CH3C(CH)NC* dissociation into CH3CCH* and CN* on the Ni/Si-terminated NiSi(111) surface by harmonic transition-state theory on r2SCAN+rVV10//rev-vdW-DF2 (remark: the same calculation in rev-vdW-DF2 missed its lab check on barriers) -> log10 of the backward rate constant in s⁻¹ (300 °C, per site at unit coverages) 0.4